Simulation summary

HSE06 predicts that B on Si's site next to vanadium (V, which isn't a vacancy) on Si's site in 4H-SiC (space group P63mc) (in its lowest form at each charge) (remark: not checked against measurements) has a thermodynamic transition level ε(0/-1) relative to the valence band maximum at a hydrostatic volumetric strain of -1.5% of 1.570 eV, a thermodynamic transition level ε(0/-1) relative to the valence band maximum at a hydrostatic volumetric strain of +1.5% of 1.479 eV, an ε(0/-1) − E_VBM at -2% biaxial (001) strain of 1.576 eV, an ε(0/-1) − E_VBM at +2% biaxial (001) strain of 1.304 eV, a Fermi level above EV at which the stable charge state changes between 0 and -1, for the lowest-energy defect orientation at -1% strain under uniaxial stress along [100] of 1.472 eV and a Fermi level above EV at which the stable charge state changes between 0 and -1, for the lowest-energy defect orientation at +1% strain under uniaxial stress along [100] of 1.459 eV.
HSE06 predicts that the calcium–magnesium complex (Ca_Al–Mg_Al) in sapphire (Al2O3) (minimum-energy configuration at every charge state) (remark: the pair may not be bound; the supercell may bias an open shell's anisotropy; not checked against measurements) has a thermodynamic transition level ε(-1/-2) relative to the valence band maximum at a hydrostatic volumetric strain of -1.5% of 1.823 eV, a thermodynamic transition level ε(-1/-2) relative to the valence band maximum at a hydrostatic volumetric strain of +1.5% of 1.770 eV, an ε(-1/-2) − E_VBM at -2% biaxial (001) strain of 1.878 eV, an ε(-1/-2) − E_VBM at +2% biaxial (001) strain of 1.513 eV, a Fermi level above EV at which the stable charge state changes between -1 and -2, for the lowest-energy defect orientation at -1% strain under uniaxial stress along [100] of 1.827 eV and a Fermi level above EV at which the stable charge state changes between -1 and -2, for the lowest-energy defect orientation at +1% strain under uniaxial stress along [100] of 1.776 eV.
HSE06 gives the lanthanum–lithium complex (La_Hf–Li_i) in baddeleyite-type HfO2 (minimum-energy configuration at every charge state) (remark: the supercell may bias an open shell's anisotropy; not checked against measurements) a thermodynamic transition level ε(+2/+1) relative to the valence band maximum at a hydrostatic volumetric strain of -1.5% of 0.258 eV, a thermodynamic transition level ε(+2/+1) relative to the valence band maximum at a hydrostatic volumetric strain of +1.5% of 0.078 eV, an ε(+2/+1) − E_VBM at -2% biaxial (001) strain of 0.179 eV, an ε(+2/+1) − E_VBM at +2% biaxial (001) strain of 0.180 eV, a (+2/+1) charge transition level above the VBM at -1% strain under uniaxial stress along [100] of 0.208 eV and a (+2/+1) charge transition level above the VBM at +1% strain under uniaxial stress along [100] of 0.115 eV.
HSE06 predicts that the germanium–hydrogen complex (Ge_Si–H_i) in α-quartz SiO2 (space group P3_221, no. 154) (minimum-energy configuration at every charge state) (remark: not checked against measurements) has a thermodynamic transition level ε(+1/-1) relative to the valence band maximum at a hydrostatic volumetric strain of -1.5% of 4.675 eV, a thermodynamic transition level ε(+1/-1) relative to the valence band maximum at a hydrostatic volumetric strain of +1.5% of 4.560 eV, an ε(+1/-1) − E_VBM at -2% biaxial (001) strain of 4.792 eV, an ε(+1/-1) − E_VBM at +2% biaxial (001) strain of 4.443 eV, a Fermi level above EV at which the stable charge state changes between +1 and -1, for the lowest-energy defect orientation at -1% strain under uniaxial stress along [100] of 4.643 eV and a Fermi level above EV at which the stable charge state changes between +1 and -1, for the lowest-energy defect orientation at +1% strain under uniaxial stress along [100] of 4.563 eV.
HSE06 gives Te on Si's site next to Te on Si's site in diamond cubic Si (space group Fd-3m) (in its lowest form at each charge) a thermodynamic transition level ε(+2/+1) relative to the valence band maximum at a hydrostatic volumetric strain of -1.5% of 0.794 eV, a thermodynamic transition level ε(+2/+1) relative to the valence band maximum at a hydrostatic volumetric strain of +1.5% of 0.826 eV, an Ev-referenced +2/+1 charge-state transition energy at -2% biaxial strain in the (001) plane, most favourable orientation of 0.642 eV, an Ev-referenced +2/+1 charge-state transition energy at +2% biaxial strain in the (001) plane, most favourable orientation of 0.612 eV, a Fermi level above EV at which the stable charge state changes between +2 and +1, for the lowest-energy defect orientation at -1% strain under uniaxial stress along [110] of 0.732 eV and a Fermi level above EV at which the stable charge state changes between +2 and +1, for the lowest-energy defect orientation at +1% strain under uniaxial stress along [110] of 0.783 eV.
HSE06 gives the beryllium–yttrium complex (Be_Al–Y_Al) in wurtzite AlN (space group P6_3mc, no. 186) (minimum-energy configuration at every charge state) (remark: its two charges lie on unlike sites or axes; not checked against measurements) a thermodynamic transition level ε(0/-1) relative to the valence band maximum at a hydrostatic volumetric strain of -1.5% of 1.165 eV, a thermodynamic transition level ε(0/-1) relative to the valence band maximum at a hydrostatic volumetric strain of +1.5% of 1.098 eV, an ε(0/-1) − E_VBM at -2% biaxial (001) strain of 1.496 eV, an ε(0/-1) − E_VBM at +2% biaxial (001) strain of 0.737 eV, a Fermi level above EV at which the stable charge state changes between 0 and -1, for the lowest-energy defect orientation at -1% strain under uniaxial stress along [100] of 1.220 eV and a Fermi level above EV at which the stable charge state changes between 0 and -1, for the lowest-energy defect orientation at +1% strain under uniaxial stress along [100] of 1.085 eV.
HSE06 gives the boron–nitrogen complex (B_Si–N_O) in Si2N2O (space group Cmc2_1, no. 36) (minimum-energy configuration at every charge state) (remark: the supercell may bias an open shell's anisotropy; not checked against measurements) a thermodynamic transition level ε(+1/0) relative to the valence band maximum at a hydrostatic volumetric strain of -1.5% of 0.826 eV, a thermodynamic transition level ε(+1/0) relative to the valence band maximum at a hydrostatic volumetric strain of +1.5% of 0.929 eV, an ε(+1/0) − E_VBM at -2% biaxial (001) strain of 0.803 eV, an ε(+1/0) − E_VBM at +2% biaxial (001) strain of 1.139 eV, a (+1/0) charge transition level above the VBM at -1% strain under uniaxial stress along [100] of 0.857 eV and a (+1/0) charge transition level above the VBM at +1% strain under uniaxial stress along [100] of 0.894 eV.
HSE06 predicts that the iron–sulfur complex (Fe_Ga–S_O) in monoclinic Ga2O3 (minimum-energy configuration at every charge state) (remark: the supercell may bias an open shell's anisotropy; not checked against measurements) has a thermodynamic transition level ε(+2/0) relative to the valence band maximum at a hydrostatic volumetric strain of -1.5% of 1.607 eV, a thermodynamic transition level ε(+2/0) relative to the valence band maximum at a hydrostatic volumetric strain of +1.5% of 1.604 eV, an ε(+2/0) − E_VBM at -2% biaxial (001) strain of 1.606 eV, an ε(+2/0) − E_VBM at +2% biaxial (001) strain of 1.507 eV, a (+2/0) charge transition level above the VBM at -1% strain under uniaxial stress along [100] of 1.621 eV and a (+2/0) charge transition level above the VBM at +1% strain under uniaxial stress along [100] of 1.583 eV.
HSE06 gives the beryllium–magnesium complex (Be_C–Mg_C) in diamond (C) (minimum-energy configuration at every charge state) a thermodynamic transition level ε(0/-1) relative to the valence band maximum at a hydrostatic volumetric strain of -1.5% of 2.326 eV, a thermodynamic transition level ε(0/-1) relative to the valence band maximum at a hydrostatic volumetric strain of +1.5% of 2.299 eV, an Ev-referenced 0/-1 charge-state transition energy at -2% biaxial strain in the (001) plane, most favourable orientation of 2.087 eV, an Ev-referenced 0/-1 charge-state transition energy at +2% biaxial strain in the (001) plane, most favourable orientation of 1.945 eV, a Fermi level above EV at which the stable charge state changes between 0 and -1, for the lowest-energy defect orientation at -1% strain under uniaxial stress along [110] of 2.241 eV and a Fermi level above EV at which the stable charge state changes between 0 and -1, for the lowest-energy defect orientation at +1% strain under uniaxial stress along [110] of 2.173 eV.